compound & space group & case & method & remark & result & experiment \\
\hline
ZrCd2Sb & I-4m2 & - & HSE06 & - & average DOS within approximately ±0.2 eV of the Fermi level 0.369 states/eV per atom; mean Fermi speed 5.379 10⁵ m/s & - \\
monoclinic Nb$_{2}$Zr$_{2}$Ge$_{3}$ & C2/m & - & HISS+SOC & - & average DOS within approximately ±0.2 eV of the Fermi level 0.327 states/eV per atom & - \\
VMn2Si & P4/mmm & - & TM & - & average DOS within approximately ±0.2 eV of the Fermi level 0.603 states/eV per atom; mean Fermi speed 2.636 10⁵ m/s; spin polarization ratio near the Fermi energy -85.89 %; largest single-site spin moment (m$_{max}$) 0.672 μB & - \\
rhombohedral ZrHf$_{3}$CN$_{2}$ & R3m & - & r2SCAN & doubtful: the cell's symmetry or starting geometry may have kept it from a lower structure & average DOS within approximately ±0.2 eV of the Fermi level 0.529 states/eV per atom & - \\
TcF6 & R-3 & - & r2SCAN+D3(BJ) & doubtful: a missing or small moment may come from starting with too little spin, or none & average DOS within approximately ±0.2 eV of the Fermi level 1.774 states/eV per atom & - \\
orthorhombic PdTeSe & Pmn2$_{1}$ & - & SCAN+rVV10 & - & average DOS within approximately ±0.2 eV of the Fermi level 0.526 states/eV per atom & - \\
orthorhombic NiIrFeNb & Pmmm & (001) plane strained biaxially by -4.5% & SCAN+rVV10 & - & average DOS within approximately ±0.2 eV of the Fermi level 0.457 states/eV per atom; mean Fermi speed 4.588 10⁵ m/s; spin polarization ratio near the Fermi energy -46.50 %; largest single-site spin moment (m$_{max}$) 1.945 μB & - \\
rhombohedral MoZr$_{4}$N$_{5}$ & R-3m & - & r2SCAN+rVV10 & - & average DOS within approximately ±0.2 eV of the Fermi level 0.450 states/eV per atom & - \\
Cr7Ge & Pm-3 & - & r2SCAN+rVV10 & - & average DOS within approximately ±0.2 eV of the Fermi level 0.756 states/eV per atom & - \\
cubic Al$_{2}$Ir & Fm-3m & - & r2SCAN & - & average DOS within approximately ±0.2 eV of the Fermi level 0.398 states/eV per atom; mean Fermi speed 8.933 10⁵ m/s & - \\
tetragonal Ta$_{2}$TiGe$_{2}$ & P4/mbm & - & r2SCAN & - & average DOS within approximately ±0.2 eV of the Fermi level 0.297 states/eV per atom & - \\
monoclinic CdAsP & C2 & at 0.5 gigapascals & SCAN+rVV10 & - & average DOS within approximately ±0.2 eV of the Fermi level 0.274 states/eV per atom & - \\
Nb2MoRu4Ag & P4/mmm & - & rMS-RPBEl & - & average DOS within approximately ±0.2 eV of the Fermi level 0.782 states/eV per atom & - \\
cubic Mn$_{4}$WHf & F-43m & under uniaxial strain of +4.5% in the [111] direction, other dimensions fixed & r2SCAN & doubtful: the average over energy may be far from the value at the Fermi level itself, and can even change the other way & average DOS within approximately ±0.2 eV of the Fermi level 1.526 states/eV per atom & - \\
tetragonal PtZrGe$_{2}$ & P4/nmm & at 2 gigapascals & PBEsol & - & average DOS within approximately ±0.2 eV of the Fermi level 0.472 states/eV per atom & - \\
hexagonal NiCoFe$_{6}$ & P-6m2 & - & PBEsol+SOC & - & average DOS within approximately ±0.2 eV of the Fermi level 1.329 states/eV per atom; largest single-site spin moment (m$_{max}$) 2.482 μB; maximum on-site orbital magnetic moment (absolute value) 0.086 μB & - \\
tetragonal Ir$_{4}$Ru$_{3}$ & I4/mmm & at the lattice parameters of Ni$_{3}$Ir$_{4}$ & r2SCAN & - & average DOS within approximately ±0.2 eV of the Fermi level 0.847 states/eV per atom & - \\
cubic IrBa$_{2}$O$_{6}$ & Fm-3m & (110) plane strained biaxially by +1.5% & TM & - & average DOS within approximately ±0.2 eV of the Fermi level 0.647 states/eV per atom & - \\
tetragonal PtRh$_{4}$Ti$_{5}$ & P4/mmm & at the lattice parameters of Ti$_{5}$Co$_{4}$Pt & r2SCAN+rVV10 & - & average DOS within approximately ±0.2 eV of the Fermi level 1.160 states/eV per atom & - \\
FeSi & Pm-3m & -0.5% uniaxial strain along [001] & PBEsol & - & average DOS within approximately ±0.2 eV of the Fermi level 0.352 states/eV per atom; E$_{strained}$ − E$_{unstrained}$ 0.342 meV per atom; applied uniaxial stress (σ > 0 for tension) -2.101 GPa & - \\
A15 RhNb$_{3}$ & - & - & MS-B86bl & - & average DOS within approximately ±0.2 eV of the Fermi level 0.708 states/eV per atom & - \\
CsCl-type CdAg & - & (001) plane strained biaxially by +0.75% & r2SCAN & - & average DOS within approximately ±0.2 eV of the Fermi level 0.250 states/eV per atom; mean Fermi speed 15.64 10⁵ m/s; E$_{strained}$ − E$_{unstrained}$ 0.729 meV per atom; ⟨σ$_{∥}$⟩ (tension positive) 0.671 GPa & - \\
epsilon-Ti2N & P42/mnm & +2.4% biaxial strain in the (100) plane & r2SCAN & - & average DOS within approximately ±0.2 eV of the Fermi level 0.476 states/eV per atom; E$_{strained}$ − E$_{unstrained}$ 15.41 meV per atom; ⟨σ$_{∥}$⟩ (tension positive) 8.392 GPa & - \\
L10 FeNi & - & strained +1.12% in shear between [100] and [001] & LDA & - & average DOS within approximately ±0.2 eV of the Fermi level 0.712 states/eV per atom; mean Fermi speed 4.147 10⁵ m/s; spin polarization ratio near the Fermi energy -18.75 %; largest single-site spin moment (m$_{max}$) 2.409 μB & unstrained Fe0.5Ni0.5 (alloy, Fm-3m): ordered moment 2.6 μB (for Fe, neutron diffraction and magnetometry) \\
hexagonal CoPt$_{2}$RuGe$_{2}$ & P-6m2 & - & MS1 & - & average DOS within approximately ±0.2 eV of the Fermi level 0.780 states/eV per atom & - \\
hexagonal ZnV$_{4}$C$_{2}$As & P-6m2 & - & mBEEF & - & average DOS within approximately ±0.2 eV of the Fermi level 0.546 states/eV per atom & - \\
hexagonal Ga$_{2}$Pu & P6/mmm & +2.25% biaxial strain in (11-20), no Poisson relaxation & PBEsol+SOC & - & average DOS within approximately ±0.2 eV of the Fermi level 2.010 states/eV per atom; largest single-site spin moment (m$_{max}$) 4.767 μB; maximum on-site orbital magnetic moment (absolute value) 2.358 μB & - \\
orthorhombic Cu$_{3}$NiO$_{6}$ & Cmmm & - & MS0 & - & average DOS within approximately ±0.2 eV of the Fermi level 0.205 states/eV per atom; spin polarization ratio near the Fermi energy -16.90 %; largest single-site spin moment (m$_{max}$) 0.990 μB & - \\
tetragonal V$_{7}$Ta & I4/mmm & strained +4.5% in shear between [001] and [100] & HSE06 & - & average DOS within approximately ±0.2 eV of the Fermi level 1.242 states/eV per atom & - \\
hexagonal TiSc$_{2}$O & P6$_{3}$/mmc & (0001) plane strained biaxially by -1% & PBEsol & - & average DOS within approximately ±0.2 eV of the Fermi level 0.844 states/eV per atom; E$_{strained}$ − E$_{unstrained}$ 2.771 meV per atom; ⟨σ$_{∥}$⟩ (tension positive) -2.722 GPa & - \\
SrCd5 & F-43m & - & HISS & - & average DOS within approximately ±0.2 eV of the Fermi level 0.383 states/eV per atom; C11 26.62 GPa; C12 44.68 GPa; C44 9.17 GPa & - \\
tetragonal AlCuNiMo & P4mm & (100) plane strained biaxially by -1% & r2SCAN & - & average DOS within approximately ±0.2 eV of the Fermi level 0.479 states/eV per atom; mean Fermi speed 4.884 10⁵ m/s & - \\